{"compound": "lead zirconate titanate 50/50 (Pb2ZrTiO6)", "space_group": "R3m", "system": "Ir incorporated on the Ti sublattice", "method": "DD-RSH-CAM", "remark": "spin-orbit coupling matters here, and is left out; less sure for a partly filled d or f shell; a charge may not be stable", "transition level above valence band (+3/+2) [eV]": 0.21, "transition level below conduction band (+3/+2) [eV]": 4.20}
{"compound": "c-boron monoarsenide", "system": "Ag interstitial", "method": "r2SCAN with HSE06 band edges + a hydrogenic model with r2SCAN's band mass", "remark": "a lower state may be missing; less sure for a partly filled d or f shell", "transition level above valence band (+1/0) [eV]": 1.78, "transition level below conduction band (+1/0) [eV]": 0.05}
{"compound": "zinc blende ZnS", "system": "P interstitial", "method": "r2SCAN with HSE06 band edges", "remark": "a lower state may be missing; an unsure finite-size correction; a charge may not be stable; the host's gap may be too narrow", "transition level above valence band (+3/+2) [eV]": 0.42, "transition level below conduction band (+3/+2) [eV]": 2.95}
{"compound": "monoclinic ZrO2", "space_group": "P21/c", "system": "Nb on Zr's site next to Y on Zr's site, in its lowest form at each charge", "method": "HSE06", "remark": "its two charges lie on unlike sites or axes; not checked against measurements", "transition level above valence band (0/-1) [eV]": 4.05, "pressure coefficient of the transition level's height above the valence band (0/-1) [meV/GPa]": 10, "pressure coefficient of the transition level's depth below the conduction band (0/-1) [meV/GPa]": -13}
{"compound": "monoclinic arsenic(III) selenide", "system": "vanadium incorporated on the As sublattice, on the 4e site with 3 Se neighbours at a mean 2.42 Å", "method": "r2SCAN+rVV10 with HSE06 band edges", "remark": "less sure for a partly filled d or f shell; this method missed its lab check", "transition level above valence band (+1/0) [eV]": 0.56, "transition level below conduction band (+1/0) [eV]": 1.44, "transition level above valence band (0/-1) [eV]": 1.35, "transition level below conduction band (0/-1) [eV]": 0.65}
{"compound": "ordered InAs0.25P0.75", "space_group": "P-43m", "system": "Pt interstitial, an ordered alloy", "method": "G₀W₀@r2SCAN + r2SCAN+rVV10 relaxation energies", "remark": "a lower state may be missing; spin-orbit coupling matters here, and is left out; less sure for a partly filled d or f shell; not converged with the cell's size; not checked against measurements", "transition level above valence band (+1/0) [eV]": 0.35}
{"compound": "rhombohedral barium titanium oxide", "system": "Rh incorporated on the Ti sublattice", "method": "HSE06", "remark": "less sure for a partly filled d or f shell; the host's gap is unsure", "transition level above valence band (+1/0) [eV]": 1.18, "transition level below conduction band (+1/0) [eV]": 2.98, "transition level above valence band (0/-1) [eV]": 1.44, "transition level below conduction band (0/-1) [eV]": 2.72, "transition level above valence band (-1/-2) [eV]": 3.25, "transition level below conduction band (-1/-2) [eV]": 0.91}
{"compound": "one additional Rh atom in an amorphous SiO2 network carrying one OH group per six Si atoms", "system": "mean over cells' lowest sites", "method": "DD-PBE0 on r2SCAN geometries", "remark": "not checked against measurements; the glass is a bond-switching model", "transition level above valence band (+3/+2) [eV]": 0.69, "transition level above valence band (+2/+1) [eV]": 3.72, "transition level above valence band (+1/0) [eV]": 6.69, "transition level above valence band (0/-1) [eV]": 7.95}
{"compound": "alpha-aluminium oxide", "system": "In incorporated on the Al sublattice, net spin 1 μB at charge +1 and 0 μB at charge 0", "method": "HSE06", "transition level above valence band (+1/0) [eV]": 0.26, "transition level below conduction band (+1/0) [eV]": 7.85}
{"compound": "excess Co atom dissolved in P-doped SiO2 glass with P:Si of 1:8", "system": "mean over cells' lowest sites", "method": "DD-PBE0 on r2SCAN geometries", "remark": "not checked against measurements; the glass is a bond-switching model; charge or spin leaves the guest in some cells; an electronic state is unsure", "transition level above valence band (+3/+2) [eV]": 0.37}
{"compound": "YAl3N4", "space_group": "Cm", "system": "Pt incorporated on the Al sublattice, an ordered alloy, on the 2a site with 4 N neighbours at a mean 1.95 Å", "method": "r2SCAN with HSE06 band edges", "remark": "spin-orbit coupling matters here, and is left out; less sure for a partly filled d or f shell; a charge may not be stable; the host's gap may be too narrow", "transition level above valence band (-1/-2) [eV]": 2.62, "transition level below conduction band (-1/-2) [eV]": 1.09, "transition level above valence band (-2/-3) [eV]": 2.78, "transition level below conduction band (-2/-3) [eV]": 0.93}
{"compound": "rutile MgF2", "space_group": "P42/mnm", "system": "Be on Mg's site", "method": "HSE06", "remark": "the host's gap may be too narrow", "transition level above valence band (+1/0) [eV]": 0.15, "transition level below conduction band (+1/0) [eV]": 9.31}
{"compound": "As on Ga's site in free-standing monolayer GaSe", "method": "rev-vdW-DF2", "remark": "such values missed their lab check", "transition level above valence band (+2/+1) [eV]": -0.34, "transition level below conduction band (+2/+1) [eV]": 2.20, "transition level relative to the vacuum level (+2/+1) [eV]": -6.36, "transition level above valence band (+1/0) [eV]": 0.39, "transition level below conduction band (+1/0) [eV]": 1.47, "transition level relative to the vacuum level (+1/0) [eV]": -5.63}
{"compound": "ferroelectric lithium metaniobate", "system": "Pt interstitial", "method": "HSE06", "remark": "a lower state may be missing; spin-orbit coupling matters here, and is left out; less sure for a partly filled d or f shell; the host's gap is unsure; the guest may have taken a host atom's site; this method missed its lab check", "transition level above valence band (+5/+4) [eV]": 0.73, "transition level below conduction band (+5/+4) [eV]": 4.40, "transition level above valence band (+4/+2) [eV]": 3.25, "transition level below conduction band (+4/+2) [eV]": 1.88, "transition level above valence band (+2/0) [eV]": 3.49, "transition level below conduction band (+2/0) [eV]": 1.64}
{"compound": "monoclinic HfO2", "space_group": "P21/c", "system": "C on O's site next to Si on Hf's site, on the O site with 4 Hf neighbours at a mean 2.20 Å, net spin 1 μB at charge +1 and 0 μB at charge 0", "method": "HSE06", "remark": "it has rearranged away from the named sites; one charge is never the lowest (negative U)", "transition level above valence band (+1/0) [eV]": 3.57, "transition level below conduction band (+1/0) [eV]": 2.15}
{"compound": "interstitial Ir atom in porous organosilicate glass (SiCOH) with two methyls per three Si atoms", "system": "mean over cells' lowest sites", "method": "r2SCAN+rVV10 on r2SCAN geometries", "remark": "not checked against measurements; the glass is a bond-switching model; inside a band", "transition level above valence band (+2/+1) [eV]": -0.55}
{"compound": "rhombohedral yttrium oxide fluoride", "system": "As incorporated on the O sublattice", "method": "r2SCAN with HSE06 band edges", "remark": "the host's gap may be too narrow; this method missed its lab check", "transition level above valence band (+3/+1) [eV]": 3.00, "transition level below conduction band (+3/+1) [eV]": 3.64}
{"compound": "Al7BN8", "space_group": "Cm", "system": "interstitial Ni, an ordered alloy", "method": "HSE06", "remark": "a lower state may be missing; less sure for a partly filled d or f shell; the host's gap may be too narrow; this method missed its lab check", "transition level above valence band (+2/+1) [eV]": 0.40, "transition level below conduction band (+2/+1) [eV]": 4.64, "transition level above valence band (+1/0) [eV]": 2.32, "transition level below conduction band (+1/0) [eV]": 2.72}
{"compound": "disilicon dinitride oxide (Si2N2O)", "space_group": "Cmc2_1", "system": "Co incorporated on the Si sublattice, net spin 6 μB at charge +1 and 5 μB at charge 0", "method": "HISS", "remark": "this method missed its lab check", "transition level above valence band (+1/0) [eV]": 0.75, "transition level below conduction band (+1/0) [eV]": 6.68}
{"compound": "bixbyite indium sesquioxide", "system": "Te incorporated on the O sublattice, net spin 1 μB at charge +5 and 0 μB at charge +4", "method": "DD-r2SCAN", "remark": "one charge is never the lowest (negative U); it has rearranged away from the named sites; an unsure charge correction", "transition level above valence band (+5/+4) [eV]": 0.98, "transition level below conduction band (+5/+4) [eV]": 2.53}
{"compound": "Al8SbAs7", "space_group": "F-43m", "system": "C on Al's site, an ordered alloy, on the 16e site with 3 As + 1 Sb neighbours at a mean 2.49 Å", "method": "HSE06", "remark": "this method missed its lab check", "transition level above valence band (+1/0) [eV]": 1.24, "transition level below conduction band (+1/0) [eV]": 0.42}
{"compound": "α-quartz SiO2", "space_group": "P3221", "system": "C on O's site next to Mg on Si's site, in its lowest form at each charge", "method": "HSE06", "remark": "depends on the cell's size; the spin is unsure; not checked against measurements", "transition level above valence band (+1/0) [eV]": 4.24, "pressure coefficient of the transition level's height above the valence band (+1/0) [meV/GPa]": 198, "pressure coefficient of the transition level's depth below the conduction band (+1/0) [meV/GPa]": -93}
{"compound": "wurtzite GaN", "space_group": "P63mc", "system": "B on Ga's site next to Li on Ga's site, net spin 1 μB at charge +1 and 0 μB at charge 0, in a metastable form at charge +1", "method": "DD-r2SCAN", "remark": "the same atoms are lower as another defect", "transition level above valence band (+1/0) [eV]": 0.58, "transition level below conduction band (+1/0) [eV]": 3.11}
{"compound": "alpha-quartz germanium oxide", "space_group": "P3_121", "system": "Pd incorporated on the Ge sublattice", "method": "G₀W₀@r2SCAN + r2SCAN relaxation energies", "remark": "less sure for a partly filled d or f shell; the host's gap may be too narrow; not converged with the cell's size; not checked against measurements", "transition level above valence band (-1/-2) [eV]": 5.55}
{"compound": "ordered Mg0.25Zn0.75Se", "space_group": "P-43m", "system": "Cu interstitial, an ordered alloy", "method": "r2SCAN with HSE06 band edges + a hydrogenic model with r2SCAN's band mass", "remark": "a lower state may be missing; less sure for a partly filled d or f shell; the host's gap may be too narrow", "transition level above valence band (+1/0) [eV]": 2.61, "transition level below conduction band (+1/0) [eV]": 0.03}
{"compound": "ordered Mg0.75Cd0.25Te", "space_group": "P-43m", "system": "Hf incorporated on the Mg sublattice, an ordered alloy", "method": "DD-RSH-CAM", "remark": "spin-orbit coupling matters here, and is left out; less sure for a partly filled d or f shell", "transition level above valence band (+2/+1) [eV]": 1.66, "transition level below conduction band (+2/+1) [eV]": 1.70, "transition level above valence band (+1/0) [eV]": 2.56, "transition level below conduction band (+1/0) [eV]": 0.79, "transition level above valence band (0/-1) [eV]": 3.07, "transition level below conduction band (0/-1) [eV]": 0.29}
{"compound": "anatase TiO2", "space_group": "I41/amd", "system": "N on O's site, net spin 1 μB at charge +2 and 0 μB at charge +1, in a metastable form at charge +1", "method": "HISS", "remark": "one charge is never the lowest (negative U); it has rearranged away from the named sites; this method missed its lab check", "transition level above valence band (+2/+1) [eV]": 3.49, "transition level below conduction band (+2/+1) [eV]": 0.98}
{"compound": "ordered Hf0.5Zr0.5O2", "space_group": "Cmmm", "system": "Ce incorporated on the Zr sublattice", "method": "G₀W₀@r2SCAN + r2SCAN relaxation energies", "remark": "less sure for a partly filled d or f shell; the host's gap may be too narrow; not converged with the cell's size; not checked against measurements", "transition level above valence band (0/-1) [eV]": 3.49}
{"compound": "interstitial Ni atom in a-SiOₓ (x = 1.5)", "system": "mean over cells' lowest sites", "method": "DD-PBE0 on r2SCAN geometries", "remark": "not checked against measurements; the glass is a bond-switching model", "transition level above valence band (0/-1) [eV]": 4.17}
{"compound": "cristobalite-like GeSe2", "space_group": "I-42d", "system": "C on Se's site", "method": "DD-RSH-CAM", "transition level above valence band (+1/-1) [eV]": 1.07, "transition level below conduction band (+1/-1) [eV]": 1.78}
{"compound": "BiSbTe3", "space_group": "P2/m", "system": "Pd incorporated on the Bi sublattice, an ordered alloy", "method": "DD-RSH-CAM", "remark": "an unsure finite-size correction; spin-orbit coupling matters here, and is left out; less sure for a partly filled d or f shell; a charge may not be stable; this method missed its lab check", "transition level above valence band (-1/-2) [eV]": 0.30, "transition level below conduction band (-1/-2) [eV]": 0.17, "transition level above valence band (-2/-3) [eV]": 0.34, "transition level below conduction band (-2/-3) [eV]": 0.13}
{"compound": "4H-SiC", "space_group": "P63mc", "system": "Sc on Si's site next to interstitial C, on the quasi-cubic site of Si, net spin 1 μB at charge 0 and 0 μB at charge -1, in a metastable form at charge -1", "method": "r2SCAN", "remark": "this method missed its lab check", "transition level above valence band (0/-1) [eV]": 1.70, "transition level below conduction band (0/-1) [eV]": 0.91}